Q: What does EAM (force field) give for Al2AgAuTi2 (P-6m2, no. 187) (remark: without LO-TO splitting)?
A: The highest zone-center phonon frequency is 269 cm⁻¹.

Q: What does DFT (PBEsol) give for B3As2Sb (I-4m2, no. 119)?
A: The lowest optical phonon at the zone centre (negative if imaginary) is 132.1 cm⁻¹, the mean lattice thermal conductivity at 300 K is 289.0 W/(m K), the lattice thermal conductivity across the c axis at 300 K is 351.9 W/(m K) and the mean lattice thermal conductivity at 300 K with a single isotope of each element is 348.0 W/(m K).